Calculations on N_O in amorphous In-Ga oxide (In:Ga = 2:1) (at an O site originally bonded to Ga at 1.83 Å, In at 2.03 Å, In at 2.11 Å) with HISS (remark: a learned potential made the glass; not checked against measurements, and a related check on crystals missed; one site in one model) yield a (+1/-1) transition level below the conduction band of 0.81 eV and a (+1/-1) transition level above the valence band of 2.68 eV.
Calculations on the reaction MoOF3* + H2 → MoHOF2* + HF on CH3-terminated a-SiO2 (a proxy for SiOCH, with Si-CH3 and OH coverages of 2.8 and 1.4 nm⁻², respectively) holding the species formed in O-H* + MoOF4 → O-MoOF3* + HF (1.45 nm² cell) with rev-vdW-DF2//r2SCAN+rVV10 (remark: not checked against measurements; one patch of a glass that a learned potential made; the reference surface relaxed to a lower form; the slab may have a lower form) yield a transition-state energy relative to the adsorbed state of 1.52 eV, a TS energy relative to separated reactants of 1.41 eV, a reaction energy to the adsorbed products, relative to the separated reactants of 0.67 eV, an overall reaction energy, separated reactants to separated products of 1.22 eV and a byproduct desorption energy, E_des of 0.56 eV.
With DFT (PBEsol), we obtain for B replacing Si at the (011) twin boundary in C54-phase TiSi2 (one solute atom per 1.13 nm², with a the shortest axis and c the longest) (remark: not checked against measurements; the fracture surfaces are metastable) a Rice-Wang change in work of separation per solute atom, solute at its most stable site on either fracture surface (negative if embrittling) of -1.08 eV.
Calculations on the reaction [C2H3O2]* + Mo(cht)(CO)3 → [C2H3O2]Mo(cht)(CO)2* + CO (Mo(cht)(CO)3 = tricarbonyl(cycloheptatriene)molybdenum) at a full inhibitor layer of acetic acid (bound by AcOH + NH2* → C2H3O2* + NH3; 4.3 per nm²), less one molecule per cell, on amorphous Si3N4 with surface densities of 4.3 NH2 and 4.3 NH per nm² (1.16 nm² cell) with optB88-vdW//r2SCAN+rVV10 (remark: not checked against measurements; its edge-sharing tetrahedra may be unusually reactive; one patch of a glass that a learned potential made; the slab has a lower form) yield a reaction energy to the adsorbed products, relative to the separated reactants of -0.01 eV.
Calculations on the TiSi(210) surface reaction CH3CH2CH2C* → CH3CH2CHC* + H* (Si-terminated slab, cell edges b < c < a) with RPBE//rev-vdW-DF2 yield a forward barrier E_a,fwd, referenced to the adsorbed reactant of 0.69 eV.
Calculations on wurtzite Al0.75Sc0.25N alloyed with Ga at 16.7% of the cation sites ((0001) film at 0% biaxial strain, one quasi-random Al28Sc12Ga8N48 cell, lowest unconstrained path found for polarization reversal in 48 formula units) with DFT-LDA (remark: not checked against measurements) yield an activation barrier for ferroelectric switching of 81.3 meV per formula unit.
Calculations on a freestanding HfO2 membrane with (100) faces and 8 cation layers, derived from the tetragonal P42/nmc polymorph (indexed on a 3.6 × 3.6 × 5.2 Å cell, with 3 × (O replaced by NH) on each face per 37 Å² cell) with r2SCAN+rVV10 (remark: not checked against measurements; it may have no barrier to the lower form; only metastable) yield an average M–NH bond length for surface NH coordinated to 3 cations of 2.24 Å, a ⟨q_Bader⟩ of μ_3-NH at the surface of -1.23 e, an average M–NH2 bond length for surface NH2 coordinated to 2 cations of 2.36 Å, a ⟨q_Bader⟩ of μ_2-NH2 at the surface of -0.66 e, a mean bond distance from surface O to its 3 nearest-neighbor cations of 2.13 Å and an average Bader charge on surface O atoms bonded to 3 cations of -1.34 e.
With CCSD(T)//ωB97X-D3(BJ), we obtain for gaseous HfHF2 (name: difluorohydridohafnium) (remark: not checked against measurements) a vertical IE of 8.10 eV, an IP_ad of 7.68 eV, a vertical electron affinity (VEA) of 0.97 eV, an EA_ad of 1.00 eV and a VDE of the anion of 1.05 eV.